Calculated properties

With DFT-r2SCAN, we obtain for a Sc5Se4S(010) slab (space group Immm, #71) (d_slab = 5.3 Å) a density of states N(E) averaged over approximately E_F ± 0.2 eV of 0.478 states/eV per atom.
With rev-vdW-DF2, we obtain for a sheet of La2GeI2 (space group R-3m) (1 layer) an E_form of -1.4 eV/atom.
Calculations on a (110) surface slab of LaYRhCu (with a thickness of about 10 Å) with PBEsol+U yield a WF of 2.8 eV.
Calculations on the point defect Hf_Ti in YTi2Co3 (space group P4/mmm, #123) (sublattice concentration 1/8) with DFT-HSE06 (remark: doubtful: the cells may be in different spin or electronic states, so their differences needn't come from the stated change) yield an energy of substitution of -8.8 eV.
Calculations on a BaCu4P2(110) slab (space group C2/m, #12) (d_slab = 3.8 Å) with DFT-HSE06 yield a WF of 3.9 eV.
In experiments on undoped Cu2ZnSiSe4 (wurtz-stannite, Pmn21), the band gap is 2.2 eV (300 K, indirect). Calculations on the neutral point defect Zn_Si in stannite-type Cu2ZnSiSe4 (32-atom simulation cell) with DFT-r2SCAN (remark: doubtful: the moment doesn't fit the electron count, so bands are partly filled on this k-mesh) yield a theoretical largest gap near E_F of 0.834 eV and a theoretical ε(lowest unoccupied) − ε(highest occupied) of 0.000 eV.
Calculations on the (110) surface of ScAg2Zn (space group P4mm) (7.0 Å film) with DFT-r2SCAN yield a surface energy per unit area of 1.1 J/m^2.
With DFT-PBEsol, we obtain for Zr3Fe2Ir (space group P4/mmm, #123) an E_form of -0.4 eV/atom.
With DFT-HSE06, we obtain for a RbKSc2As2O(100) slab (space group I4mm, #107) (d_slab = 4.3 Å) an EA of 1.3 eV.
Calculations on the point defect Re_Pb in galena (PbS) (sublattice concentration 1/16) with r2SCAN-L yield a largest on-site spin moment of 2.398 Bohr magnetons.
With MGGAC, we obtain for a sheet of Ag2TeI6 (space group P-31m) (1 layer) an EA of 4.3 eV.
With DFT (LDA), we obtain for the point defect Ga_Ir in A15 Nb3Ir (sublattice concentration 1/8) a density of states N(E) averaged over approximately E_F ± 0.4 eV of 0.807 states/eV per atom.